Calculated properties

| compound | system | theory | remark | result |
|---|---|---|---|---|
| hydroxylated MgO(111) (13.1 bridging OH nm⁻²) | etch step *Mg + *OH + HI(g) → *Mg-I + H2O(g) (HI turning OH into H2O), simulation box with 0.91 nm² in-plane area | RPBE//r²SCAN+rVV10 | not checked against measurements | energy of reaction for infinitely separated reactants and products -0.32 eV |
| bond-breaking step that turns adsorbed CH$_3$CCHCCH$_3$ into adsorbed CH$_3$CCHCCH$_2$ plus hydrogen adatom on Co/Si-terminated CoSi$_2$(110) | - | rev-vdW-DF2 | not checked against measurements | ΔE$_{rxn}$ (species adsorbed separately) 0.36 eV |
| fragmentation of adsorbed SiF$_3$CH$_3$ into CH$_3$ and SiF$_3$ adspecies on Si-terminated Mo$_5$Si$_3$(110) | - | optB88-vdW//rev-vdW-DF2 | not checked against measurements | ΔE$_{rxn}$ (species adsorbed separately) -0.33 eV |
| hydroxylated monoclinic HfO$_2$($\bar{1}$11) surface bearing 2.3 terminal OH and 2.3 bridging OH per nm² | reaction O-H* + O-GaMe2* → (O)2GaMe* + CH4 (later ligand exchange; following O-H* + GaMe3 → O-GaMe2* + CH4; the grafted Ga is bonded to one O and one OH of the surface), simulation box cross-sectional area: 1.31 nm2 | rev-vdW-DF2//r²SCAN+rVV10 | not checked against measurements | ΔE$_{rxn}$ (to separated products) 0.47 eV; ΔE$_{rxn}$ to the adsorbed products, prior to product desorption 0.27 eV; ΔE for desorption of the volatile product 0.21 eV |